Ga incorporated on the Zn sublattice (next to 4 S) in S<sub>4</sub>SeZn<sub>5</sub> [No. 82] (sublattice concentration 1/15) was studied in PBE, where its net spin magnetization integrated over the cell equals 0.923 Bohr magnetons and its highest spin magnetic moment among all atomic sites equals 0.253 Bohr magnetons.

N incorporated on the O sublattice (site 3 of 3) in GeO<sub>8</sub>Si<sub>3</sub> [No. 65] (12.5% N doping) was studied in vdW-DF2, where its net spin magnetization integrated over the cell equals 1 Bohr magnetons and its highest spin magnetic moment among all atomic sites equals 0.814 Bohr magnetons.